DFT results

Task: estimate the DFT (r2SCAN) result for orthorhombic HfCrGe₂ in #55.
Answer: electronic density of states N(E_F) with SO coupling 0.54 per eV per atom

Q: What does DFT (r2SCAN) give for tetragonal HfNiBC in #129?
A: The electronic density of states N(E_F) with SO coupling is 0.49 per eV per atom and the cohesive energy per atom with spin-orbit coupling (SOC) is 6.78 eV atom⁻¹.

Task: estimate the r2SCAN+rVV10 result for Sr5Ca2Bi5 in C2/m.
Answer: electronic density of states N(E_F) with SO coupling 0.26 per eV per atom

Q: What does DFT (r2SCAN) give for CaPd2Pt in R-3m?
A: The electronic density of states N(E_F) with SO coupling is 0.70 per eV per atom.

Q: What does DFT (r2SCAN) give for hexagonal PrAgPb in #186?
A: The electronic density of states N(E_F) with SO coupling is 0.13 per eV per atom.

Task: estimate the r2SCAN+rVV10 result for hexagonal CrNb₃Te₆ in #182.
Answer: electronic density of states N(E_F) with SO coupling 0.37 per eV per atom

Q: What does DFT (r2SCAN) give for cubic Ta₆FeAl in #200?
A: The electronic density of states N(E_F) with SO coupling is 0.74 per eV per atom and the cohesive energy per atom with spin-orbit coupling (SOC) is 6.74 eV atom⁻¹.

Task: estimate the DFT (r2SCAN) result for tetragonal Zr₄FePt in #124.
Answer: electronic density of states N(E_F) with SO coupling 1.23 per eV per atom and cohesive energy per atom with spin-orbit coupling (SOC) 5.75 eV atom⁻¹

Q: What does DFT (r2SCAN) give for Ca4AgSnN2 in Amm2?
A: The electronic density of states N(E_F) with SO coupling is 0.24 per eV per atom.

Task: estimate the r2SCAN+rVV10 result for monoclinic Hg₃GaBr in #5.
Answer: electronic density of states N(E_F) with SO coupling 0.21 per eV per atom

Q: What does DFT (r2SCAN) give for orthorhombic BaAu₅Ga₃ in #63?
A: The electronic density of states N(E_F) with SO coupling is 0.34 per eV per atom.

Task: estimate the DFT (r2SCAN) result for tetragonal Ba₄AgAu in #123.
Answer: electronic density of states N(E_F) with SO coupling 0.88 per eV per atom

Task: estimate the r2SCAN+rVV10 result for orthorhombic La₃CBi in #65.
Answer: electronic density of states N(E_F) with SO coupling 0.67 per eV per atom

Q: What does DFT (r2SCAN) give for hexagonal LaAu₂Al₃ in #191?
A: The electronic density of states N(E_F) with SO coupling is 0.28 per eV per atom.

Q: What does DFT (r2SCAN) give for Nb3Fe8Pt in R3m?
A: The electronic density of states N(E_F) with SO coupling is 0.92 per eV per atom and the cohesive energy per atom with spin-orbit coupling (SOC) is 5.19 eV atom⁻¹.

Q: What does DFT (r2SCAN) give for LaRhBi in Pnma?
A: The electronic density of states N(E_F) with SO coupling is 0.84 per eV per atom.